| Crystal | Space group | System | Theory | Remark | Result |
|---|---|---|---|---|---|
| BaPt2Al2 | #129 | (100) surface, 6.6 Å thick | rev-vdW-DF2 | - | workfunction 3.57 eV |
| Nb3N2 | R-3c | - | TM | doubtful: it includes the strain energy of another functional's geometry | formation energy from the elements -1.11 eV/atom |
| Zn3CdSe4 | #38 | - | PBEsol | - | formation energy from the elements -0.58 eV/atom |
| Zr2Ti3C5 | #166 | - | r²SCAN | - | a 3.181 Å; c-axis length 38.77 Å |
| Ga2MnWO8 | #65 | - | LDA | - | max. atomic spin moment m_s 2.599 μ_B |
| Zr4TiIn3 | I4/mmm | (100) surface, 8.7 Å film | HSE06 | doubtful: it includes the strain energy of another functional's geometry | surface energy per unit area 1.51 J m⁻² |
| BaTeSe2 | #15 | neutral missing Se atom, 32 atoms per supercell, pure elements as reference | WC | doubtful: it includes the strain energy of another functional's geometry | defect formation enthalpy ΔH_f 0.78 eV |
| Sr2RuH6 | #225 | (110) surface, 10.6 Å thick | PBEsol | - | EA 2.05 eV |